Within r2SCAN+rVV10 shifted to the HSE06 gap, triclinic C<sub>10</sub>H<sub>4</sub>Fe<sub>2</sub>O<sub>7</sub>S in P-1, triclinic is found to have an onset of direct absorption at 1 per μm of 3.67 eV, a calculated onset above band gap of 0.00 eV, an onset of direct absorption at 10 per μm of 3.68 eV, a direct absorption at 589 nm of 0.00 per μm and an efficiency of an ideal solar cell 0.5 μm thick by direct absorption of 0.6 %. hexagonal ScNi<sub>6</sub>As<sub>4</sub> in P-6m2, hexagonal was studied in r²SCAN, where its electrons per atom (filled shells, Sc 3d) equals 2.0, its band centre from the Fermi level (filled shells, Sc 3d) equals -2.88 eV, its electrons per atom (filled shells, Ni 3d) equals 8.9, its band centre from the Fermi level (filled shells, Ni 3d) equals -2.37 eV, its electrons per atom (filled shells, As 4s) equals 1.6 and its band centre from the Fermi level (filled shells, As 4s) equals -12.64 eV. orthorhombic La<sub>3</sub>Pt<sub>2</sub>Zn<sub>2</sub>Ge<sub>4</sub> in Immm, orthorhombic was studied in r²SCAN, where its interband ε2 (0.5 eV) equals 42, its interband ε2 (0.75 eV) equals 32, its interband ε2 (1 eV) equals 24, its interband ε2 (1.25 eV) equals 19, its interband ε2 (1.5 eV) equals 15 and its interband ε2 (2 eV) equals 16. Within r²SCAN, triclinic Sr(AsF<sub>6</sub>)F in P-1, triclinic is found to have a gap slope with pressure of -7.2 meV/GPa, a calculated gap slope with log volume of 0.22 eV, a calculated least direct gap slope with log volume of 0.21 eV and a hydrostatic bulk modulus of 31.0 GPa.